crystal; space group; case; functional; remark; result
zinc-blende SiGe; F-43m; Hg on Si's site, an ordered alloy, charge +1, spin 3/2, about Td symmetry, nucleus: Si with 4 Ge at 2.40 Å, 7.87 Å from the atom with the most spin, mean of 12 alike; hybrid DFT (HSE06); "the ground state is unsure; probably depends on the cell's size; sensitive to the k-mesh; the isotropic part lacks core polarization"; "isotropic ²⁹Si hyperfine coupling a -1.41 MHz; axial ²⁹Si hyperfine coupling b (A∥ = a + 2b) -0.84 MHz"
transition state for O penetration into the Al-terminated RuAl(100) surface; -; weakest-bound atom of a 5.6 atoms/nm² O adlayer (4 per supercell), between its preferred adsorption site and its preferred subsurface site in the top 2.15 Å, others still adsorbed; rev-vdW-DF2; the saddle leads to a state with another adatom moved; "height of O above the clean surface's top atoms -0.32 Å; distance from O to the nearest Al 1.78 Å; distance from O to the nearest Ru 1.95 Å; distance from O to the nearest other O of the layer 2.36 Å; Bader charge of O -1.37 e"
pristine monoclinic WO3(001) slab after adding 1.8 HCl per nm² as adsorbate; -; reaction HCl(g) → HCl(surface, split or whole), 1.08 nm² surface cell; rev-vdW-DF2//r²SCAN+rVV10; not checked against measurements; "mean reaction energy (from zero up to this coverage) -0.75 eV; mean reaction energy (from 0.9 per nm² up to this coverage) -0.95 eV"
amorphous indium gallium zinc oxide with an atomic ratio of In:Ga:Zn = 1:3:2; -; "O atom (bonded to 2 Ga and 1 Zn; 3.05 Å from the defect) at interstitial H (charge +1; as a hydroxyl; nearest metals Ga at 2.4 Å, Ga at 2.5 Å, Ga at 2.5 Å, Zn at 2.6 Å and In at 3.1 Å)"; DFT (r2SCAN); "not checked against measurements; a learned potential made the glass; without the cell's charged background, about 0.2 eV higher per unit of positive charge; with the core hole its sign may differ"; "initial-state O 1s binding-energy shift (relative to its element's mean in the defect-free film) 0.20 eV; initial-state O 1s binding-energy shift (relative to the same atom without the defect) 0.22 eV"
amorphous indium gallium zinc oxide with an atomic ratio of In:Ga:Zn = 3:1:2; -; "O atom (bonded to 1 In, 1 Ga and 2 Zn; 2.90 Å from the defect) at an O vacancy holding one H (charge -1; as H on metal; the missing O was bonded to 3 In; nearest metals In at 1.9 Å, In at 2.2 Å, In at 2.2 Å, Zn at 3.5 Å and Zn at 3.5 Å)"; DFT (r2SCAN); "not checked against measurements; a learned potential made the glass; it may ionize in a larger cell; metals trap two of the electrons, and in HSE06 such forms are almost never as stable as charge +1; includes a lasting rearrangement of the glass; without the cell's charged background, about 0.2 eV higher per unit of positive charge; with the core hole its sign may differ"; "initial-state O 1s binding-energy shift (relative to its element's mean in the defect-free film) 0.50 eV; initial-state O 1s binding-energy shift (relative to the same atom without the defect) 0.10 eV"
adsorbate-free ZrN(100); -; ordered monolayer of the amine C6H7N (R-NH2 → RNH2*, R = phenyl), 3.18 molecules per square nanometre, with 1 in the computational cell; rev-vdW-DF2; not checked against measurements; "reaction energy per molecule (from the uncoated surface and the gas, negative if favourable) -1.25 eV; reaction energy per area (from the uncoated surface and the gas, negative if favourable) -4.0 eV/nm²; work function of the uncoated surface 2.73 eV"
Al2 Au1; Fm-3m; atomic site-swapping disorder, degree of long-range order η = 0.00, 1 for perfect order, 0 for a random alloy, no lattice vibrations, isotropic average; r²SCAN + Kubo-Greenwood on PBEsol geometries; "not checked against measurements; the lattice partly rebuilt itself on relaxing; a cell changed shape, which a film might not allow; not fully relaxed"; residual resistivity 84.5 μΩ cm
organosilicate glass (SiCOH) with CH3/Si = 1 (Si22C22O33H66 model); -; reaction Si-O + H2S → Si-SH + H-O of one molecule with one Si-O bond, one site picked for a low-lying TS, d(Si–O) = 1.64 Å, ∠Si–O–Si = 127°, attacked Si bound to 3 O + 1 C, leaving O to 2 Si; transition-state theory on r²SCAN+rVV10; "not checked against measurements; the glass is a bond-switching model; rough, as the saddle's unstable mode wasn't resolved; no tunnelling or back reaction"; "log10 of the prefactor in s⁻¹ (including the zero-point term, 25 °C) 10.1; log10 of the rate constant in s⁻¹ (once the molecule is beside the bond, 400 °C) -2.8; log10 of the rate per bond in s⁻¹ (in equilibrium with the gas at 1 bar, 400 °C) -6.1; log10 of the prefactor in s⁻¹ (including the zero-point term, 400 °C) 10.4; log10 of the rate constant in s⁻¹ (once the molecule is beside the bond, 900 °C) 2.9; log10 of the rate per bond in s⁻¹ (in equilibrium with the gas at 1 bar, 900 °C) -1.3"
non-crystalline Ga-Zn oxide of metal composition Ga:Zn = 1:5; -; "Zn atom (neighbours O at 1.90, 1.95 and 1.99 Å; nearest metal Zn at 2.82 Å; 2.63 Å from the defect) at interstitial H (charge +1; as a hydroxyl; nearest metals Zn at 2.4 Å, Zn at 2.5 Å, Zn at 2.6 Å, Zn at 2.6 Å and Ga at 2.8 Å)"; HSE06 ΔSCF on r²SCAN geometries; "not checked against measurements; a learned potential made the glass; without the cell's charged background, about 0.2 eV higher per unit of positive charge"; core-level Zn 2p binding-energy shift (relative to its element's mean in the defect-free film) 0.93 eV
B1 N1; P6_3/mmc; layered hexagonal, shear on the (0001) plane toward [1-100], all other stress components held at zero; r²SCAN+rVV10; -; "gap between the layers (at 8.2% shear strain) 3.286 Å; gap between the layers (at 8.8% shear strain) 3.288 Å; gap between the layers (at 9.6% shear strain) 3.293 Å; gap between the layers (at 10.5% shear strain) 3.301 Å"
O1 Zn1; -; Y_Zn, in the q = +1 charge state; PBEsol (partly with r²SCAN force constants) + T-matrix; "not checked against measurements; the defect's scattering is probably a little low; a charged defect's resonance can depend on the cell's size"; lowest resonant phonon-scattering frequency (sharp or broad, from the scattering phase shifts) 1.7 THz
antipolar orthorhombic (Pbca) ZrO2 with Gd on 12.5% of the cation sites and F on 6.25% of the anion sites; -; stress-free, one quasi-random Zr28Gd4O60F4 cell; HSE06 on r²SCAN+rVV10 geometries; "not checked against measurements; 4f levels left out"; computed band gap (counting any defect levels) 5.44 eV